Calculated properties

At the PBEsol + a wind-force scattering model level, the vacancy-mediated jump of one Sb solute atom into an adjacent vacant Ag site in silver [Fm-3m, cubic] (hop length 2.9 Å, hop vector (0, 0.5, 0.5) in units of the lattice vectors a, b, c) (remark: the same calculation in r2SCAN missed its lab check) shows an electromigration wind-force coefficient K, Z*_wind × ρ, with j parallel to the jump vector (negative = force in the direction of electron flow) of -532 micro-ohm cm.
According to PBEsol + a wind-force scattering model, the jump of one solute Ir atom into a neighboring Ru vacancy in Ru [P63/mmc] (2.7 Å jump with fractional vector 1, 1, 0) (remark: the same calculation in r2SCAN missed its lab check; its sign is often wrong in transition metals) has an electromigration wind-force coefficient K, Z*_wind × ρ, with j parallel to the jump vector (negative = force in the direction of electron flow) of 53 micro-ohm cm.
At the RPBE + a wind-force scattering model level, the vacancy-mediated jump of one Sn solute atom into an adjacent vacant Mo site in molybdenum [Im-3m, cubic] (hop length 2.73 Å, hop vector (0.5, 0.5, 0.5) in units of the lattice vectors a, b, c) (remark: the same calculation in r2SCAN missed its lab check; its sign is often wrong in transition metals) shows an electromigration wind-force coefficient K, Z*_wind × ρ, with j parallel to the jump vector (negative = force in the direction of electron flow) of 59 micro-ohm cm.
At the r2SCAN + a wind-force scattering model level, the vacancy-mediated jump of one Co solute atom into an adjacent vacant Al site in aluminum [Fm-3m, cubic] (hop length 2.83 Å, hop vector (0, 0.5, 0.5) in units of the lattice vectors a, b, c) (remark: this method missed its lab check; rough, as its electronic state may switch along the path; the functionals differ widely) shows an electromigration wind-force coefficient K, Z*_wind × ρ, with j parallel to the jump vector (negative = force in the direction of electron flow) of -438 micro-ohm cm.